First-principles data

Within r2SCAN on HSE06 geometries, a Lu–Ti defect pair (Lu(Hf)–Ti(Hf)) in monoclinic hafnium dioxide (P21/c) (charge +2, spin 3/2, about C1 symmetry, nucleus: O with 2 Hf at 2.17 to 2.19 Å, 1 Ti at 2.21 Å and 2 O at 2.47 to 2.48 Å, 2.47 Å from the atom with the most spin) is found to have a ¹⁷O NQCC of -11.3 MHz and an integrated spin magnetization in the atom's Voronoi volume of 0.683 electrons.
Within r2SCAN on HSE06 geometries, an Ag-for-Zr substitution (Ag(Zr)) in m-zirconium oxide (charge 0, spin 1/2, about C1 symmetry, nucleus: O with 3 Zr at 2.08 to 2.18 Å and 1 O at 2.36 Å, 2.36 Å from the atom with the most spin) (remark: a lower, rearranged state exists) is found to have a ¹⁷O NQCC of -2.87 MHz and an integrated spin magnetization in the atom's Voronoi volume of 0.201 electrons.